DFT results

With DFT (r2SCAN), we obtain for a neutral Mo-on-Te antisite (site 1 of 3) in Mo2STe3 (P-6m2) (48-atom cell) (remark: doubtful: the moment doesn't fit the electron count, so bands are partly filled on this k-mesh) a theoretical ε(lowest unoccupied) − ε(highest occupied) of 0.000 eV. Calculations on Cr substituting for Sn in kesterite Cu2ZnSnSe4 (I-4) (20% Cr) with DFT (LDA) (remark: doubtful: the run may have ended in a false, metastable or unconverged electronic or spin state) yield a theoretical ε(lowest unoccupied) − ε(highest occupied) of 0.000 eV. With hybrid DFT (HSE06), we obtain for the v_Cl[0] defect (2-fold site) in KAgCl₃ (C2/c) (30-atom cell) a theoretical ε(lowest unoccupied) − ε(highest occupied) of 0.000 eV and a highest spin moment of any atom of 0.258 μB. With r2SCAN+rVV10, we obtain for CsKSb₃ (Fmmm) a theoretical ε(lowest unoccupied) − ε(highest occupied) of 0.025 eV. Calculations on vanadium substituting for Zn (site 3 of 8) in ZnS (P3m1) (1 in 24) with DFT-PBEsol yield a theoretical ε(lowest unoccupied) − ε(highest occupied) of 0.000 eV. With DFT (r2SCAN), we obtain for the v_Li[0] defect (site 2 of 3) in Li₂US₃ (C2/m) (36-atom cell) a theoretical ε(lowest unoccupied) − ε(highest occupied) of 0.000 eV. With DFT-PBEsol, we obtain for SrFe₂OSe₂ (Pmmn) (remark: not the ground state; doubtful: the moment doesn't fit the electron count, so bands are partly filled on this k-mesh) a theoretical ε(lowest unoccupied) − ε(highest occupied) of 0.000 eV. With DFT (LDA), we obtain for the Va_V[0] defect in VTe₄ (Cccm) (30-atom cell) a theoretical ε(lowest unoccupied) − ε(highest occupied) of 0.000 eV. With SG4, we obtain for the Sn_Mg defect in B3 MgSe (1 in 27) a theoretical ε(lowest unoccupied) − ε(highest occupied) of 0.935 eV. Calculations on the Mn_Cu defect in SrCuF₄ (I4/mcm) (1 in 4) with DD-RSH-CAM yield a theoretical ε(lowest unoccupied) − ε(highest occupied) of 9.000 eV, a M_tot per cell of 8 μB and a highest spin moment of any atom of 4.495 μB. Calculations on the Be_Li defect in α-Li₂O (1 in 32) with CAM-B3LYP yield a theoretical ε(lowest unoccupied) − ε(highest occupied) of 0.000 eV. With HSE12s, we obtain for the Ti_Y defect (site 2 of 2) in CaY₂ZrO₆ (R3) (1 in 8) a theoretical ε(lowest unoccupied) − ε(highest occupied) of 3.588 eV, a M_tot per cell of 1 μB and a highest spin moment of any atom of 0.873 μB. With MS0, we obtain for the Ga_P[0] defect (site 7 of 7) in In₃Ga₄P₇ (R3m) (42-atom cell) a theoretical ε(lowest unoccupied) − ε(highest occupied) of 0.000 eV. Calculations on the v_H[0] defect (site 2 of 2) in Cs₂PdH₄ (P4₂/mnm) (28-atom cell) with DD-PBE0 yield a theoretical ε(lowest unoccupied) − ε(highest occupied) of 2.799 eV, a M_tot per cell of 1 μB and a highest spin moment of any atom of 0.374 μB. Calculations on ZnPo (F4̄3m) with BEEF-vdW yield a theoretical ε(lowest unoccupied) − ε(highest occupied) of 0.000 eV. With hybrid DFT (HSE06), we obtain for the Zr_Mg[0] defect in MgZr₃O (Pm3̄m) (35-atom cell) a theoretical ε(lowest unoccupied) − ε(highest occupied) of 0.000 eV. Calculations on the N_O defect (3-fold site) in CoSO₄ (Pnma) (1 in 32) with PBE0 (remark: not the ground state) yield a theoretical ε(lowest unoccupied) − ε(highest occupied) of 2.882 eV, a M_tot per cell of 25 μB and a highest spin moment of any atom of 2.765 μB. Calculations on the Mo_Te[0] defect (site 2 of 4) in MoTe₂ (P6̄m2) (48-atom cell) with hybrid DFT (HSE06) yield a theoretical ε(lowest unoccupied) − ε(highest occupied) of 0.000 eV. With B3LYP, we obtain for the Ti_In defect in CuAu-type CuInS₂ (1 in 8) a theoretical ε(lowest unoccupied) − ε(highest occupied) of 1.593 eV, a M_tot per cell of 1 μB and a highest spin moment of any atom of 0.812 μB. With hybrid DFT (HSE06), we obtain for In substituting for Sn in TlSnCl3 (P-1) (1 in 6) a theoretical ε(lowest unoccupied) − ε(highest occupied) of 1.165 eV, a M_tot per cell of 1 μB and a highest spin moment of any atom of 0.322 μB. Calculations on As substituting for Te (site 6 of 6) in Cd3HgZn2Te6 (P3m1) (4.17% As) with r2SCANh yield a theoretical ε(lowest unoccupied) − ε(highest occupied) of 0.000 eV. Calculations on the Ga_P[0] defect (next to 1 B) in GaAl₂BP₄ (P3m1) (32-atom cell) with hybrid DFT (HSE06) yield a theoretical ε(lowest unoccupied) − ε(highest occupied) of 0.000 eV. With SCAN, we obtain for the Hgᵢ[0] defect in MgCdHgTe₃ (P4̄m2) (24-atom cell) a theoretical ε(lowest unoccupied) − ε(highest occupied) of 0.000 eV. With DFT (r2SCAN), we obtain for In₆GaSb₇ (P1) a theoretical ε(lowest unoccupied) − ε(highest occupied) of 0.020 eV.